{"formula": "hydroxylated hexagonal La2O3(0001) (10.0 OH/nm²)", "case": "surface O atom (bonded to 3 La, and to Zr of the adsorbate; 0.9 Å below the adsorbate-free surface's top heavy atom) beside the adsorbed product of the step O-H* + ZrCl4 → O-ZrCl3* + HCl, 0.83 nm⁻² coverage", "xc": "r2SCAN ΔSCF on r2SCAN+rVV10 geometries", "remark": "its lab check passed, but had no case like this; one of several forms of this termination; the surface is metastable, as it has a lower form; the product may have lower forms; a little less sure, as it converged slowly", "E_B(O 1s) (adsorbate-free surface E_vac = 0, calibrated to one experimental line) [eV]": 533.16}
{"formula": "amorphous SiO2 surface with Si-CH3 species at an areal density of 4.1 nm⁻²", "case": "O atom (in NO; bonded to N, and to Si of the surface) of reacted NO (turned into CH3NO (with CH3 from the slab, on Si)), 0.69 nm⁻² coverage", "xc": "r2SCAN ΔSCF on r2SCAN+rVV10 geometries", "remark": "its lab check passed, but had no case like this; one small patch, and a learned potential made the glass; other products may be lower", "E_B(O 1s) (adsorbate-free surface E_vac = 0, calibrated to one experimental line) [eV]": 538.28, "O 1s core-level shift with respect to the substrate line [eV]": 0.95, "O 1s BE shift from the substrate line (initial-state part only) [eV]": 1.04, "ΔBE_final(O 1s) vs. substrate peak [eV]": -0.09}
{"formula": "hydroxylated m-HfO2(-111) slab with 2.3 singly coordinated and 2.3 bridge-bonded OH groups per nm² of surface", "case": "surface O atom (bonded to 2 Hf, and to C of the adsorbate; 0.8 Å below the adsorbate-free surface's top heavy atom) beside intact adsorbed HCHO, 0.76 nm⁻² coverage", "xc": "PBEsol ΔSCF on r2SCAN+rVV10 geometries", "remark": "its lab check passed, but had no case like this; a bond of the surface opens", "E_B(O 1s) (adsorbate-free surface E_vac = 0, calibrated to one experimental line) [eV]": 536.62, "O 1s core-level shift with respect to the substrate line [eV]": 1.27}
{"formula": "clean rutile-TiO2(110) slab", "case": "surface O atom (bonded to 2 Ti, and to Al of the adsorbate; level with the adsorbate-free surface's top heavy atom; one of 2 alike) beside the adsorbed product of the step AlMe3 → AlMe2* + Me*, 0.87 nm⁻² coverage", "xc": "r2SCAN ΔSCF on r2SCAN+rVV10 geometries", "remark": "its lab check passed, but had no case like this; the product may have lower forms", "E_B(O 1s) (adsorbate-free surface E_vac = 0, calibrated to one experimental line) [eV]": 535.85, "O 1s core-level shift with respect to the substrate line [eV]": -0.21, "O 1s BE shift from the substrate line (initial-state part only) [eV]": -0.56, "ΔBE_final(O 1s) vs. substrate peak [eV]": 0.35}
{"formula": "ZrO2(-111) (monoclinic, hydroxylated, bridging OH at 4.5 nm⁻²)", "case": "surface O atom (bonded to 3 Zr, and to Si of the adsorbate; 0.8 Å below the adsorbate-free surface's top heavy atom) beside intact adsorbed SiH3(NiPr2), 0.75 nm⁻² coverage", "xc": "PBEsol ΔSCF on r2SCAN+rVV10 geometries", "remark": "its lab check passed, but had no case like this; a bond of the surface opens", "E_B(O 1s) (adsorbate-free surface E_vac = 0, calibrated to one experimental line) [eV]": 535.11, "O 1s core-level shift with respect to the substrate line [eV]": 0.28}
{"formula": "chlorinated (0001) surface of α-Al2O3 carrying 5.1 terminal (singly bonded) Cl and 5.1 bridging OH per nm²", "case": "surface O atom (bonded to 3 Al, and to Zr of the adsorbate; 2.4 Å below the adsorbate-free surface's top heavy atom) beside the adsorbed product of the step O-H* + Zr(NMe2)4 → O-Zr(NMe2)3* + HNMe2, 0.73 nm⁻² coverage", "xc": "r2SCAN ΔSCF on r2SCAN+rVV10 geometries", "remark": "its lab check passed, but had no case like this; the product may have lower forms", "E_B(O 1s) (adsorbate-free surface E_vac = 0, calibrated to one experimental line) [eV]": 538.18, "O 1s core-level shift with respect to the substrate line [eV]": 0.06, "O 1s BE shift from the substrate line (initial-state part only) [eV]": 0.54, "ΔBE_final(O 1s) vs. substrate peak [eV]": -0.48}